DFT results

reaction MoH2Cp2(g) + 7 SiHCl3(g) → MoSi2(s) + 5 SiCl4(g) + 5 C2H2(g) + 4 H2(g) + HCl(g) by RPBE//rev-vdW-DF2 (remark: this method missed its lab check, putting depositions too far uphill) -> electronic energy change of the reaction, ΔE 9.40 eV, Gibbs free energy change at 200 °C for gaseous reactants and products each at 1 bar 4.31 eV, Gibbs free energy change at 300 °C for gaseous reactants and products each at 1 bar 3.38 eV, Gibbs free energy change at 400 °C for gaseous reactants and products each at 1 bar 2.44 eV
YAG (Y3Al5O12), tantalum-on-yttrium substitution by r²SCAN -> shortest Ta–O separation, defect charge 0 2.26 Å, magnitude of the Ta displacement from its lattice site for defect charge 0 0.00 Å, shortest Ta–O separation, defect charge -1 2.24 Å, magnitude of the Ta displacement from its lattice site for defect charge -1 0.21 Å
single Ca atom on freestanding 1H-phase TaS2 monolayer with two S vacancies on opposite faces at nearest sites by rev-vdW-DF2 (remark: the same calculation in r2SCAN+rVV10 missed its lab check) -> saddle-point energy for permeation relative to the free atom -1.24 eV, energy at the through-sheet saddle point with respect to bulk calcium 0.63 eV, energy of the penetration transition state referenced to the adatom on the pristine sheet 3.57 eV
SiO2-on-silicon system with (001) substrate orientation, added P atom (bonded to 3 O at 1.61 to 1.65 Å; 3.1 Å into the amorphous SiO2 from the interface) at a Si dangling bond (backed by three O) with P in place of the Si (charge 0; 3.1 Å into the amorphous SiO2 from the interface) in a stack by HSE06 (remark: one small model of the interface) -> ground-state intrinsic atomic orbital (IAO) charge on the phosphorus atom 1.32 e